{"compound": "LaCu2Sn3", "space_group": "P6/mmm", "method": "HSE06", "remark": "without LO-TO splitting", "highest zone-center phonon frequency [cm-1]": 187}
{"compound": "beryllium selenate", "space_group": "I4̄", "method": "LDA", "formation energy [eV/atom]": -1.6, "experiment": "BeSeO4 (phase not stated): formation enthalpy = -890.36 kJ/mol (298.15 K)"}
{"compound": "PtGdMgGe₂", "space_group": "I4̄m2", "method": "AM05+U", "density of states within about 0.2 eV of the Fermi level [states/eV per atom]": 0.202, "spin polarisation near the Fermi level [%]": -8.40, "largest spin moment on one atom [μB]": 6.920}
{"compound": "Au₃CaSi", "space_group": "I4mm", "method": "LDA", "formation energy [eV/atom]": -0.6}
{"compound": "Ga3AlAsSb3", "space_group": "P3m1", "system": "-3% uniaxial strain along [11-20], other dimensions held", "method": "PET-OMAD-S (machine-learned potential)", "lowest optical phonon at the zone centre (negative if imaginary) [cm⁻¹]": 35.30}
{"compound": "AlZn₂AgLa", "space_group": "Imm2", "method": "LDA", "formation energy [eV/atom]": -0.3}
{"compound": "Ti6O", "space_group": "Cmmm", "method": "PBEsol", "density of states within about 0.2 eV of the Fermi level [states/eV per atom]": 0.752}
{"compound": "Mo2Zn2C", "space_group": "P63/mmc", "method": "rev-vdW-DF2", "calculated band gap [eV]": 0.0}